DFT results

1. monoclinic Cd3MgS3Se (Cm, no. 8): DD-RSH-CAM+SOC calculated E_gap 2.72 eV